r2SCAN+rVV10 gives ZrReSe₃Te [P3m1, No. 156] (at 4 GPa) an electronic DOS in a window of about ±0.2 eV centered on the Fermi energy of 0.586 states/eV per atom. DFT (PBEsol) gives SrLaSi₄ [I4̄m2, No. 119] a ΔH_f of -0.59 eV per atom. HSE06 hybrid DFT gives C₃Ge₃Si₂ [Pmm2, No. 25] a theoretical band gap of 0.00 eV. evGW0@r2SCAN gives fluorite-type SrCl₂ (under biaxial strain of +2.4% in the (111) plane, other dimensions fixed) a theoretical band gap of 7.88 eV. Experiment gives unstrained SrCl2 (Fm-3m) a band gap of 7.5 eV. HSE06 hybrid DFT predicts that CsGeSbI₆ [P312, No. 149] (at 3 GPa) (remark: without LO-TO splitting) has an ω_max(Γ) of 176 cm⁻¹. DFT (PBEsol) predicts that PtNiCuAl₃ [P3m1, No. 156] ([11̄00] axis strained by +2.4%, remaining dimensions unchanged) has a room-temperature resistivity of 11.2 μΩ cm. DFT-LDA gives Ca₂MgNSb [P4/mmm, No. 123] a lowest zone-center optical phonon frequency (negative if imaginary) of 90.81 cm⁻¹. rVV10 gives ZrCl₄ [I4̄2m, No. 121] a theoretical band gap of 4.02 eV. DFT (PBEsol) predicts that SrRhGa₆ [P4/mmm, No. 123] has a compression modulus of 77 GPa. HSE06 hybrid DFT gives LiPbP [P4/nmm, No. 129] a theoretical band gap of 0.54 eV. MN12-SX gives purple gold (AuAl₂) ((001)-plane biaxial strain: -1.2%) a theoretical band gap of 0.00 eV. Experimentally, unstrained AuAl2 (Fm-3m) has a band gap of 0 eV (a metal, no gap). r2SCAN meta-GGA predicts that T′-La₂CuO₄ ((001)-plane biaxial strain: +1%) has an electronic DOS in a window of about ±0.2 eV centered on the Fermi energy of 0.111 states/eV per atom, a strain energy of 2.894 meV atom⁻¹ and a mean in-plane stress (negative in compression) of 3.183 GPa.